{"compound": "KTaTeO6", "space_group": "P-31c", "method": "r²SCAN shifted to the HSE06 gap", "onset of direct absorption at 1 per μm [eV]": 4.81, "computed onset above band gap [eV]": 0.68, "onset of direct absorption at 10 per μm [eV]": 5.36, "direct absorption at 589 nm [per μm]": 0.00, "efficiency of an ideal solar cell 0.5 μm thick by direct absorption [%]": 0.0}